Calculated properties

## reaction Rh(acac)3* → Rh(CH3C(O)CHC(CH2)O)(acac)2* + H* on Rh(111) precovered with 2.5 CH3 per nm², 1.57 nm² cell, acac: acetylacetonate
rev-vdW-DF2 results
remark: this method missed its lab check on clean surfaces' barriers; the search may have missed a lower arrangement of the layer; any barrier to entering the layer is left out
E<sub>a</sub>,app (from the gas-phase reactant): -1.78 eV

## bond scission of adsorbed AlHF<sub>2</sub> that gives AlHF* and F* on molybdenum (110)
RPBE//rev-vdW-DF2 results
E<sub>a</sub>,app (from the gas-phase reactant): -1.22 eV

## the reaction CH3OH* → CH2OH* + H* on Ru(0001) precovered with 1.3 (EtCp) per nm², 1.59 nm² cell
rev-vdW-DF2 results
remark: this method missed its lab check on clean surfaces' barriers; any barrier to entering the layer is left out
E<sub>a</sub>,app (from the gas-phase reactant): 0.09 eV

## reaction Al(hfac)I2* → AlI2* + hfac* on Al-terminated θ-CuAl2(001), hfac: hexafluoroacetylacetonate
RPBE//rev-vdW-DF2 results
E<sub>a</sub>,app (from the gas-phase reactant): -0.46 eV